1. CuAl₂O₄ spinel, bands: r2scan, kelvin: 600: r2SCAN+DMFT on the frontier bands at 600 K, paramagnetic band gap in the paramagnetic state (frontier-band DMFT) 3.4 eV, long-time local moment m_z (frontier-band DMFT, PM phase) 1 Bohr magnetons